DFT results

When Co<sub>2</sub>Ni<sub>2</sub>CuPd intermetallic (space group P3m1) (2 + 2 superlattice) is calculated with PET-OMat-S (machine-learned potential), the volume is 11.9 Å³/atom.
We ran SevenNet-l3i5 (machine-learned potential) on Co2Ni2Si3Ge (space group Pm) (1 + 1 superlattice) and found that its volume is 12.3 Å³/atom.
We ran PET-OMat-S+D3(BJ) (machine-learned potential) on a sheet of indium telluride (InTe) (two layers, parallel, Te over In) and found that its binding energy of the two layers is 0.305 J/m².
When ordered Ge<sub>0.75</sub>Sn<sub>0.25</sub> (space group P3m1) is calculated with r2SCAN, the lattice constant a is 4.162 Å, the lattice constant c is 6.885 Å, the density is 5.412 g/cm³, the mean distance to the nearest neighbour is 2.515 Å and the mean distance from Ge to its 4 nearest neighbours is 2.545 Å.
When manganese iron nickel germanide (MnFeNi<sub>2</sub>Ge<sub>2</sub>) (space group P-3m1) (1 + 1 superlattice) is calculated with optB86b-vdW, the density of states within about 0.4 eV of the Fermi level is 0.792 states/eV per atom, the spin polarisation near the Fermi level is -32.24 % and the largest spin moment on one atom is 2.950 μB.
We ran SevenNet-l3i5 (machine-learned potential) on titanium chromium cobalt antimonide (TiCrCo<sub>2</sub>Sb<sub>2</sub>) (space group R3m) and found that its formation energy is -0.32 eV/atom.
We ran r²SCAN+rVV10 on ordered W<sub>0.5</sub>Mo<sub>0.5</sub>SeS (space group P-6m2) (2 + 2 superlattice) and found that its volume is 19.4 Å³/atom.
We ran PBE on TiSnSi2Ge4 (space group P2221) (2 + 2 superlattice) and found that its mean distance from Ti to its 4 nearest neighbours is 2.545 Å.
When a sheet of TaSTe (two layers, parallel, S over S) is calculated with r2SCAN, the density of states within about 0.2 eV of the Fermi level is 0.665 states/eV per atom.
We ran PET-MAD-S 1.6 (machine-learned potential) on palladium platinum silicide (PdPtSi<sub>2</sub>) (space group Pmn2<sub>1</sub>) (2 + 2 superlattice) and found that its formation energy is -0.61 eV/atom.
We ran LDA on sodium lithium zinc telluride (NaLiZn<sub>3</sub>Te<sub>4</sub>) (space group F-43m) (2 + 2 superlattice) and found that its formation energy is -0.49 eV/atom.
We ran PBEsol on Th<sub>2</sub>Sn<sub>3</sub>Bi<sub>3</sub> intermetallic (space group R-3m) (2 + 2 superlattice) and found that its density of states within about 0.4 eV of the Fermi level is 0.591 states/eV per atom.
We ran PBEsol on a sheet of GeBi<sub>2</sub>Te<sub>4</sub> (two layers, turned 180°, Te over Bi) (remark: doubtful) and found that its work function is 4.34 eV.
When ordered Cd<sub>0.25</sub>Mg<sub>0.25</sub>Zn<sub>0.5</sub>Se<sub>0.5</sub>S<sub>0.5</sub> (space group Cmm2) (1 + 1 superlattice) is calculated with PBE, the volume is 24.0 Å³/atom.
We ran PBE on GaAlNAs (space group P3m1) and found that its volume is 17.1 Å³/atom.
We ran MACE-MPA-0 (machine-learned potential) on K2La2BiSb (space group Imm2) (1 + 1 superlattice) and found that its formation energy is -0.47 eV/atom.